First-principles data

## bare W(110) surface, tetrakis(dimethylamido)hafnium adsorbed on a full inhibitor layer of (diethylamino)trimethylsilane (bound by SiMe3(NEt2) → SiC7H18N* + ½ H2; 2.0 per nm²), less one molecule per cell,, 1.48 nm² periodic slab model
optB88-vdW//r2SCAN+rVV10 results
remark: not checked against measurements
energy change on adsorption of the intact molecule (negative if bound): -1.58 eV

## β-Si3N4(0001) with 6.0 OH and 6.0 NH per nm², H2 adsorbed on a full inhibitor layer of bis(dimethylamino)dimethylsilane (bound by SiMe2(NMe2)2 + H* → SiC4H12N* + C2H7N; 2.0 per nm²), 1.50 nm² cell
rev-vdW-DF2//r2SCAN+rVV10 results
remark: r2SCAN+rVV10 missed its lab check on layers' densities and losses; the slab has a lower form
energy change on adsorption of the intact molecule (negative if bound): -0.04 eV

## bare Ru(0001) surface, tricarbonyl(trimethylenemethane)ruthenium adsorbed on a full inhibitor layer of pivalic acid (bound by tBuCOOH → C5H9O2* + ½ H2; 3.8 per nm²), 1.57 nm² periodic slab model
optB88-vdW//r2SCAN+rVV10 results
remark: not checked against measurements
energy change on adsorption of the intact molecule (negative if bound): -0.77 eV

## SiOCH, modeled as methylated amorphous SiO$_{2}$ with 2.8 Si-CH$_{3}$ and 1.4 OH per nm², HfCl4 adsorbed, 1.45 nm² periodic slab model
optB88-vdW//r2SCAN+rVV10 results
remark: not checked against measurements; one patch of a glass that a learned potential made; the slab may have a lower form
energy change on adsorption of the intact molecule (negative if bound): -1.02 eV

## amorphous HfO2 with 6.7 OH per nm², HfCl4 adsorbed, 1.19 nm² cell
ωB97M-V//r2SCAN+rVV10 results
remark: not checked against measurements; one patch of a glass that a learned potential made
energy change on adsorption of the intact molecule (negative if bound): -3.01 eV

## bare TiN(100), (benzene)(1,3-cyclohexadiene)ruthenium adsorbed on a full inhibitor layer of butanethiol (bound by BuSH → C4H9S* + ½ H2; 5.6 per nm²), 1.78 nm² cell
r2SCAN+rVV10 results
remark: not checked against measurements; its electronic state is in doubt; the reference layer relaxed to a lower form
energy change on adsorption of the intact molecule (negative if bound): -0.47 eV

## bare Cu(111) surface, isopropoxodimethylaluminium adsorbed on a full inhibitor layer of acetylacetone (enol) (bound by Hacac → C5H7O2* + ½ H2; 2.7 per nm²), less one molecule per cell,, 1.48 nm² periodic slab model
rev-vdW-DF2//r2SCAN+rVV10 results
remark: not checked against measurements
energy change on adsorption of the intact molecule (negative if bound): -1.51 eV

## bare Mo(110) surface, bis(acetylacetonato)dioxomolybdenum adsorbed on a full inhibitor layer of butanethiol (bound by BuSH → C4H9S* + ½ H2; 5.9 per nm²), less one molecule per cell,, 1.54 nm² periodic slab model
rev-vdW-DF2//r2SCAN+rVV10 results
remark: not checked against measurements
energy change on adsorption of the intact molecule (negative if bound): -0.67 eV

## amorphous Ta$_{2}$O$_{5}$ film surface with an areal OH density of 4.7/nm², tetrakis(dimethylamido)molybdenum adsorbed, 1.27 nm² periodic slab model
optB88-vdW//r2SCAN+rVV10 results
remark: not checked against measurements; one patch of a glass that a learned potential made; the slab has a lower form
energy change on adsorption of the intact molecule (negative if bound): -1.78 eV

## amorphous Al$_{2}$O$_{3}$ film surface with an areal OH density of 7.2/nm², trichloro(cyclopentadienyl)hafnium adsorbed, 1.11 nm² periodic slab model
r2SCAN+rVV10 results
remark: not checked against measurements; includes a surface proton's move; one patch of a glass that a learned potential made; the slab has a lower form
energy change on adsorption of the intact molecule (negative if bound): -1.87 eV

## Cu$_{2}$O(100) surface bearing 5.6 bridging OH groups per nm², representing the native oxide of copper, bis(ethylcyclopentadienyl)ruthenium adsorbed on a full inhibitor layer of bis(dimethylamino)dimethylsilane (bound by SiMe2(NMe2)2 + H* → SiC4H12N* + C2H7N; 1.4 per nm²), 1.43 nm² periodic slab model
HSE06-D3(BJ)//r2SCAN+rVV10 results
remark: not checked against measurements
energy change on adsorption of the intact molecule (negative if bound): -0.93 eV